Calculated properties

WC predicts that MgTaRu2 (Fm-3m) has a density of states within about 0.2 eV of the Fermi energy of 0.755 states/eV per atom and a mean carrier speed at the Fermi energy of 4.071 10⁵ m/s.
DFT (PBEsol) gives Rh₄FeGe₃ (P4/mmm) a density of states within about 0.2 eV of the Fermi energy of 0.911 states/eV per atom, a spin polarisation near the Fermi level of -38.48 % and a maximum atom-resolved spin moment of 3.051 μB.
r2SCAN meta-GGA predicts that Cr₂Ba₂OSe₂F₂ (I4/mmm) (remark: not the ground state) has a density of states within about 0.2 eV of the Fermi energy of 0.298 states/eV per atom and a spin polarisation near the Fermi level of 100 %.
r2SCAN meta-GGA predicts that ZrAl3-type InPd₃ (I4/mmm) (+2% uniaxial strain parallel to [001]) has a density of states within about 0.2 eV of the Fermi energy of 0.330 states/eV per atom, a strain-induced change in total energy of 1.477 meV per atom and a uniaxial stress (tension positive) of 1.456 GPa.
DFT-LDA predicts that B19 IrMo (-1% equibiaxial strain in (001)) has a density of states within about 0.2 eV of the Fermi energy of 0.677 states/eV per atom and a mean carrier speed at the Fermi energy of 5.690 10⁵ m/s.
AM05 predicts that VTi₃C₂N₂ (R3̄m) has a density of states within about 0.2 eV of the Fermi energy of 0.397 states/eV per atom.
DFT-LDA predicts that NiIrGeSi (Pmn2₁) has a density of states within about 0.2 eV of the Fermi energy of 0.185 states/eV per atom.
vdW-DF-cx gives ZnRu₂Ce₂ (Immm) (keeping the La₂Ru₂Zn lattice) a density of states within about 0.2 eV of the Fermi energy of 2.002 states/eV per atom.